With ωB97X-D3(BJ), we obtain for gaseous PtH(CH3)2(OH)(CO)2 a dipole moment of 2.44 D.

Calculations on gaseous Al(C13H30N3S)(Me)2 (C13H30N3S has SMILES CC(C)(C)N=S(C)(=NC(C)(C)C)[N-]C(C)(C)C) (from the P21/c polymorph, 8 formula units per primitive cell, treated with an ordered model of its disorder) with rev-vdW-DF2 yield a dipole moment of 2.67 D, a mean Al-N bond length of 1.932 Å and a mean Al-C bond length of 1.978 Å.

With scalar-relativistic r2SCAN, we obtain for an isolated system of one neutral lutetium atom and one neutral mercury atom (positive sign corresponds to δ+ on Hg, lowest electronic state obtained) a dipole moment (0.45 Å apart) of -1.45 D, a dipole moment (0.5 Å apart) of -1.27 D, a dipole moment (0.6 Å apart) of -4.39 D, a dipole moment (0.7 Å apart) of -5.49 D, a dipole moment (0.8 Å apart) of -6.08 D and a dipole moment (0.9 Å apart) of -5.78 D.

Calculations on gaseous Mo((CH3)3CN)2(SiClF2)Cl with ωB97X-D3(BJ) yield a dipole moment of 5.05 D.